When WFe5 (space group P-62m) is calculated with DFT (PBEsol) (remark: doubtful), the calculated band gap is 0.0 eV.

We ran r2SCAN+D3(BJ) on C2Cl3N (space group Cmc21) (at 3 GPa) and found that its atomic volume is 17 Å^3/atom.